Computed values

Crystal, Case, Functional, Remark, Result
clean Ru(10-10), "bis(ethylcyclopentadienyl)ruthenium adsorbed, slab cell with a surface area of 0.92 nm²", transition-state theory on rev-vdW-DF2//r2SCAN+rVV10, this method missed its lab check on desorption; crowded by its periodic images; its electronic state is in doubt; r2SCAN+rVV10's magnetism here may be an artefact; the adsorbed molecule has a nearly broken bond, Arrhenius activation energy for molecular desorption (250 °C) 3.70 eV; log10 of the rate constant for non-dissociative desorption in s⁻¹ at 150 °C -26.3; log10 of the rate constant for non-dissociative desorption in s⁻¹ at 250 °C -17.8; log10 of the rate constant for non-dissociative desorption in s⁻¹ at 350 °C -12.1; log10 of the rate constant for non-dissociative desorption in s⁻¹ at 450 °C -8.1
clean W(110), "tricarbonyl(cycloheptatriene)molybdenum adsorbed on a full inhibitor layer of aniline (bound by aniline → C6H6N* + ½ H2; 2.7 per nm²), slab cell with a surface area of 1.48 nm²", transition-state theory on rev-vdW-DF2//r2SCAN+rVV10, not checked against measurements; with estimated vibrations, Arrhenius activation energy for molecular desorption (250 °C) 0.54 eV; log10 of the rate constant for non-dissociative desorption in s⁻¹ at 150 °C 11.5; log10 of the rate constant for non-dissociative desorption in s⁻¹ at 250 °C 12.7
amorphous HfO2 with 6.7 OH/nm², "(cyclopentadienyl)tris(dimethylamido)zirconium adsorbed on a full inhibitor layer of (dimethylamino)trimethylsilane (bound by SiMe3(NMe2) + H* → SiC3H9* + C2H7N; 2.5 per nm²), slab cell with a surface area of 1.19 nm²", transition-state theory on optB88-vdW//r2SCAN+rVV10, not checked against measurements; one patch of a glass that a learned potential made; with estimated vibrations, Arrhenius activation energy for molecular desorption (250 °C) 0.97 eV; log10 of the rate constant for non-dissociative desorption in s⁻¹ at 150 °C 7.4; log10 of the rate constant for non-dissociative desorption in s⁻¹ at 250 °C 9.6; log10 of the rate constant for non-dissociative desorption in s⁻¹ at 350 °C 11.1
pristine (100) surface of TiN, "hydridodimethylaluminium adsorbed on a full inhibitor layer of butanethiol (bound by BuSH → C4H9S* + ½ H2; 5.6 per nm²), less one molecule per cell,, slab cell with a surface area of 1.78 nm²", transition-state theory on rev-vdW-DF2//r2SCAN+rVV10, not checked against measurements; the reference layer relaxed to a lower form; with estimated vibrations, Arrhenius activation energy for molecular desorption (250 °C) 0.92 eV; log10 of the rate constant for non-dissociative desorption in s⁻¹ at 150 °C 8.9; log10 of the rate constant for non-dissociative desorption in s⁻¹ at 250 °C 11.0; log10 of the rate constant for non-dissociative desorption in s⁻¹ at 350 °C 12.4
amorphous SiO2 with 4.1 OH per nm², "MoCl5 adsorbed on a full inhibitor layer of (dimethylamino)dimethyl(octyl)silane (bound by SiMe2(nOct)(NMe2) + H* → SiC10H23* + C2H7N; 2.8 per nm²), 1.45 nm² cell", transition-state theory on r2SCAN+rVV10, not checked against measurements; one patch of a glass that a learned potential made; the slab has a lower form; with estimated vibrations, "Arrhenius activation energy for molecular desorption (400 °C) 0.69 eV; lg(A/s⁻¹) for desorption of the undissociated molecule, T = 400 °C 16.5; log10 of the rate constant for non-dissociative desorption in s⁻¹ at 250 °C 9.9; log10 of the rate constant for non-dissociative desorption in s⁻¹ at 400 °C 11.4; log10 of the rate constant for non-dissociative desorption in s⁻¹ at 550 °C 12.3"
clean Cu(111), "bis(hexafluoroacetylacetonato)copper adsorbed on a full inhibitor layer of butanethiol (bound by BuSH → C4H9S* + ½ H2; 6.1 per nm²), slab cell with a surface area of 1.48 nm²", transition-state theory on r2SCAN+rVV10, not checked against measurements; with estimated vibrations, "Arrhenius activation energy for molecular desorption (250 °C) 0.93 eV; lg(A/s⁻¹) for desorption of the undissociated molecule, T = 250 °C 18.8; log10 of the rate constant for non-dissociative desorption in s⁻¹ at 150 °C 7.7; log10 of the rate constant for non-dissociative desorption in s⁻¹ at 250 °C 9.8; log10 of the rate constant for non-dissociative desorption in s⁻¹ at 350 °C 11.2"